Simulation summary

According to r2SCAN on r2SCAN+rVV10 geometries, a W atom (bonded to 6 F, and to O of the surface) of intact adsorbed WF6 on HfO₂ (amorphous, 6.7 surface F per nm²) (surface concentration Γ = 0.84 nm⁻²) (remark: one small patch, and a learned potential made the glass; the surface is metastable, as it has a lower form; a bond of the surface opens) has a Q_Bader of W (ground state) of 3.30 e. At the r2SCAN level, a tungsten interstitial (Wᵢ) in ZrC (zirconium carbide) in Fm3̄m, no. 225 shows a q_Bader(W) of 1.14 e, a magnetic moment on the W atom of 0 μ_B, a relaxation volume ΔV_rel of 28.7 Å³, a shortest W-C interatomic distance of 1.98 angstrom and a shortest W-Zr interatomic distance of 2.52 angstrom. At the r2SCAN level, a W atom (bonded to 2 O at 2.20 to 2.35 Å, 9 W at 2.66 to 3.27 Å and 1 Al at 2.70 Å; bonded to the added Al; in the electrode's outer plane) at Al on W's site (in the electrode's outer plane) in a stack of amorphous HfO2 between W(110) electrodes with 6.2 more O per nm² (remark: one small model of the interface; the stack has a lower, rebuilt form) shows a topological (Bader) charge of W in the ground state of 0.04 e. According to r2SCAN on r2SCAN+rVV10 geometries, a W atom (in C5O5W; bonded to 5 C, and to O of the surface) of the adsorbed product of the step W(CO)6 → W(CO)5* + CO on hydroxyl-covered (0001) face of alpha-Al₂O₃ bearing 15.3 bridged OH groups per square nanometre (surface concentration Γ = 0.73 nm⁻²) (remark: the product may have lower forms) has a Q_Bader of W (ground state) of 1.60 e, a q_Bader(W) with the core hole (hole charge included) of 1.36 e and a gain in QTAIM electron population of the adsorbate due to the core hole (exaggerates the charge transfer) of 0.16. According to r2SCAN, a substitutional tungsten impurity at the hafnium site neighboring a substitutional magnesium impurity at the hafnium site (W_Hf–Mg_Hf) in ordered Hf₀.₅Zr₀.₅O₂ in Pc, no. 7 (polar orthorhombic phase, Hf and Zr in alternate (001) planes, charge 0, atom: W with 7 O at 1.79 to 2.22 Å, part of the defect) has a QTAIM atomic charge of W in the ground state of 3.03 e. At the r2SCAN on r2SCAN+rVV10 geometries level, a surface W atom (bonded to 2 O and 10 W, and to N of the adsorbate; 1.1 Å below the adsorbate-free surface's top heavy atom) beside the adsorbed product of the step NH3 → NH2* + H* (NH3 dissociates at a bond to H) on W(110)-(2×1) with 0.5 ML of O in threefold hollow sites (surface concentration Γ = 0.88 nm⁻²) (remark: the product may have lower forms) shows a Q_Bader of W (ground state) of 0.91 e and a q_Bader(W) with the core hole (hole charge included) of 0.34 e. At the r2SCAN on r2SCAN+rVV10 geometries level, a W atom (bonded to 6 F, and to F of the surface) of intact adsorbed WF6 on AlN(0001) with 75% F coverage relative to the top-layer Al sites (surface concentration Γ = 1.00 nm⁻²) (remark: the slab has an unscreened polarization field; a bond of the surface opens) shows a Q_Bader of W (ground state) of 3.40 e. At the r2SCAN level, (111) cleavage through a layer of substitutional W on Ir sites in Ir (iridium) in Fm3̄m, no. 225 (W in the uncleaved crystal, W areal density 3.91 nm⁻², i.e. 1 per 4 primitive 2D cells, uncharged cell, interlayer spacing 2.22 Å at the cut) shows a q_Bader(W) of 1.33 e, a shortest W-Ir interatomic distance of 2.707 angstrom and an expansion perpendicular to the sheet of 0.05 angstrom. At the r2SCAN level, an extra W atom in amorphous HfO2 (charge +5, mean over cells' lowest sites) (remark: a learned potential made the glass) shows a net atomic charge of W from Bader analysis of 2.76 e and a total magnetic moment of 1 μ_B. According to r2SCAN on r2SCAN+rVV10 geometries, a W atom (in F5W; bonded to 5 F, and to O of the surface) of the adsorbed product of the step O-H* + WF6 → O-WF5* + HF on hydroxylated rutile-phase SnO₂(110) with 4.7 on-top OH and 4.7 bridging OH per square nanometre (surface concentration Γ = 0.78 nm⁻²) (remark: the product may have lower forms; less sure, as electrons probably drifted into a level that the hole pulls down) has a q_Bader(W) with the core hole (hole charge included) of 3.19 e and a gain in QTAIM electron population of the adsorbate due to the core hole (exaggerates the charge transfer) of 0.47. According to r2SCAN, a substitutional tungsten impurity at the aluminum site (W_Al) in NbAl₃ (niobium trialuminide) in I4/mmm, no. 139 (lowest-energy inequivalent site) has a q_Bader(W) of -1.47 e, a magnetic moment on the W atom of 0.43 μ_B, a relaxation volume ΔV_rel of 2.9 Å³, a shortest W-Nb interatomic distance of 2.75 angstrom and a shortest W-Al interatomic distance of 2.86 angstrom. At the r2SCAN level, an extra W atom in OSG (SiCOH) with a methyl group on every Si (charge state 0, ground-state site in each structural model, averaged over models) (remark: the glass is a bond-switching model) shows a net atomic charge of W from Bader analysis of 1.78 e and a total magnetic moment of 0.0 μ_B.